HSE06 on r²SCAN geometries predicts that an O atom (bonded to 2 Ga and 1 Zn; 3.70 Å from the defect) at interstitial H (charge -1; as H on metal; nearest metals Zn at 1.7 Å, In at 2.0 Å, Zn at 2.1 Å, Ga at 2.7 Å and Ga at 3.4 Å) in a-InGaZnO$_{4}$ (cooling rate 270 K/ps) (remark: such values missed their lab check; a learned potential made the glass; usually not the lowest form at this charge) has a C_Q(¹⁷O) of 6.35 MHz.